Compound	System	Functional	Remark	Result
*CH3N(CH3)CH2CN(CH3)CH3 → *CH3N(CH2)CH2CN(CH3)CH3 + *H over Co(0001)	-	r2SCAN+rVV10//rev-vdW-DF2	not checked against measurements	ΔE_r (each adsorbed species calculated separately) -0.13 eV
dissociation of Al(acac)Cl* into Al(acac)* and Cl* on Al/Ir-terminated IrAl(110)	acac: acetylacetonate	optB88-vdW//rev-vdW-DF2	this method puts whole depositions too far uphill	ΔE_r (each adsorbed species calculated separately) 0.51 eV
clean Mo(110)	reaction C2H5S* + H2 → EtSH + H* at a full inhibitor layer of ethanethiol (bound by EtSH → C2H5S* + ½ H2; 5.9 per nm²), 1.54 nm² cell	rev-vdW-DF2//r2SCAN+rVV10	r2SCAN+rVV10 missed its lab check on layers' densities and losses	adsorbed-product state energy with respect to the isolated reactants 0.77 eV; reaction energy to the fully separated products, referenced to the separated reactants 1.50 eV; byproduct desorption energy, E_des 0.73 eV
OH-terminated a-WO3 (4.1 OH/nm²) as a model for tungsten native oxide	reaction O-H* + RuCp2 → O-Ru(C5H5)* + CpH (RuCp2 = bis(cyclopentadienyl)ruthenium), 1.46 nm² cell	HSE06-D3(BJ)//r2SCAN+rVV10	not checked against measurements; one patch of a glass that a learned potential made; other bonds change too	reaction energy to the fully separated products, referenced to the separated reactants 0.71 eV; byproduct desorption energy, E_des 0.69 eV